With rev-vdW-DF2//r²SCAN+rVV10, we obtain for the reaction Al(dmae)* + 2 F* → AlF2(dmae)(g) (dmae = 2-dimethylaminoethoxide) at the added Al atom (originally bonded to 5 F) on defective α-AlF3(01-12) surface with one AlF3 added as an ad-unit (1.92 nm² slab cell) (remark: not checked against measurements) an energy to desorb the etch product of 3.02 eV.
Calculations on the reaction Hf(py)2* + 4 F* → Hf vacancy + HfF4(py)2(g) (py = pyridine) at a top Hf atom (originally bonded to 6 F; already out on the surface, 6.3 Å from its lattice site) on fluorinated (-111) surface of monoclinic HfO2 with 18.3 F atoms per nm² (reconstructed surface, 1.31 nm² cell) with HSE06-D3(BJ)//r²SCAN+rVV10 (remark: not checked against measurements; crowded by its periodic images; the surface has many rebuilt forms, and lower ones may exist; the surface is metastable, as it has a lower form) yield an energy to desorb the etch product of 3.94 eV.
With r²SCAN+rVV10, we obtain for the reaction Hf(hfac)4* → Hf vacancy + Hf(hfac)4(g) at a top Hf atom (originally bonded to 6 F) on (-111) HfF4 surface (1.78 nm² slab cell) (remark: not checked against measurements; a state may be metastable) an energy to desorb the etch product of 1.58 eV.
Calculations on the reaction YCl3(N2H4)2* + 3 H* (on O) → Y vacancy holding 3 H + YCl3(N2H4)2(g) at a top Y atom (originally bonded to 5 O) on Y2O3 (bixbyite), (111) surface, no adsorbates (1.94 nm² slab cell) with ωB97M-V//r²SCAN+rVV10 (remark: not checked against measurements; a state may be metastable) yield an energy to desorb the etch product of 6.73 eV.
Calculations on the reaction Sn(OH)4* → Sn vacancy + Sn(OH)4(g) at a top Sn atom (originally bonded to 6 F) on (001) SnF4 surface (1.65 nm² slab cell) with r²SCAN+rVV10 (remark: not checked against measurements; a state is an ion pair, not a neutral adsorbed molecule) yield an energy to desorb the etch product of 5.77 eV.
With RPBE//r²SCAN+rVV10, we obtain for the reaction Ga(C2H5)* + 2 F* → Ga vacancy + GaF2(C2H5)(g) at a top Ga atom (originally bonded to 6 F) on hexacoordinate site on the (01-12) face of GaF3 (2.01 nm² slab cell) (remark: not checked against measurements; a state may be metastable) an energy to desorb the etch product of 1.63 eV.
Calculations on the reaction La(Me2amd)2* + Cl* → La vacancy + LaCl(Me2amd)2(g) (Me2amd = N,N'-dimethylacetamidinate) at a top La atom (originally bonded to 8 Cl) on LaCl3(10-10) (1.96 nm² cell) with r²SCAN+rVV10 (remark: not checked against measurements) yield an energy to desorb the etch product of 4.63 eV.